First-principles data

Mn4CuSn2Sb2 in P-6m2 / r²SCAN / crystal density: 7.13 g/cc / E_hull (compound itself excluded from the hull): 56 meV per atom / atomisation energy per atom: 3.25 eV per atom / density of states at the Fermi level: 0.27 per eV per atom